DFT results

Task: estimate the HSE06 on r²SCAN geometries result for an In atom (bonded to 6 O at 2.05 to 2.42 Å) in low-density a-InGaZnO4 model with ρ = 5.24 g·cm⁻³ (quenched sample no. 5, free of defects) (remark: such values missed their lab check, which had only other elements; a learned potential made the glass).
Answer: ¹¹⁵In quadrupolar coupling constant C_Q -283 MHz